We ran ensemble Monte Carlo (on r2SCAN's valleys corrected by HSE06, with an input set by hand) on tetragonal ordered Ge0.75Si0.25S2 (space group P-42m) (bands: hse06, direction: fastest, kelvin: 300, field: 100, length: 50, deformation: 0.5) (remark: with an input chosen by hand) and found that its peak electron drift velocity is 1.28 10⁷ cm/s, its field E at which electron vd reaches 90% of v_max is 81 kV/cm, its (v_peak − vd(2E_peak))/v_peak for electrons is 8 %, its electron drift velocity under an applied field of 100 kV/cm is 1.24 10⁷ cm/s, its ensemble-averaged electron energy at a field strength of 100 kV/cm is 0.133 eV and its electron v_avg from x = 0 to 50 nm under an applied field of 100 kV/cm is 1.25 10⁷ cm/s.